First-principles data

At the LDA level, double perovskite CoFeLa2O6 [R-3] (remark: doubtful: it includes the strain energy of another functional's geometry) shows an E_form of -2.70 eV per atom.